{"compound": "matlockite-type SrFBr", "space_group": "P4/nmm", "method": "rev-vdW-DF2", "remark": "doubtful", "directional harmonic mean hole mass ⟨1/m_h*⟩⁻¹ [m0]": 1.171}
{"compound": "rhombohedral NbTaAgNaO6", "space_group": "R3", "method": "PBEsol", "remark": "doubtful", "directional harmonic mean hole mass ⟨1/m_h*⟩⁻¹ [m0]": 2.242}
{"compound": "γ-copper iodide", "space_group": "F-43m", "method": "PBEsol+D3(BJ)", "directional harmonic mean hole mass ⟨1/m_h*⟩⁻¹ [m0]": 0.368, "experiment": "hole mass 1.4 m_e (from emission band temperature shift, exciton-electron collision emission)"}
{"compound": "rhombohedral InGaO3", "space_group": "R3c", "system": "-1.5% (0001) biaxial strain", "method": "PBE", "remark": "doubtful", "directional harmonic mean hole mass ⟨1/m_h*⟩⁻¹ [m0]": 1.477}
{"compound": "InGa3S4", "space_group": "P3m1", "system": "+2% biaxial strain in the (0001) plane", "method": "vdW-DF-cx", "directional harmonic mean hole mass ⟨1/m_h*⟩⁻¹ [m0]": 0.361}
{"compound": "trigonal GeBi3SbTe7", "space_group": "P3m1", "system": "-1.2% (0001) biaxial strain", "method": "LDA", "directional harmonic mean hole mass ⟨1/m_h*⟩⁻¹ [m0]": 0.144}
{"compound": "orthorhombic tridymite (SiO2)", "space_group": "C2221", "system": "+1% biaxial strain in the (001) plane", "method": "PBEsol", "remark": "doubtful", "directional harmonic mean hole mass ⟨1/m_h*⟩⁻¹ [m0]": 2.381}
{"compound": "cubic potassium hexabromoselenate", "space_group": "Fm-3m", "system": "+2% [111] uniaxial strain", "method": "PBE", "remark": "doubtful", "directional harmonic mean hole mass ⟨1/m_h*⟩⁻¹ [m0]": 1.176}